## CdZn4Se2Te3 [R3m], -2% uniaxial strain along [1-100]
r²SCAN+D4 results
energy relative to the unstrained cell: 2.128 meV/atom
uniaxial stress, positive in tension: -1.253 GPa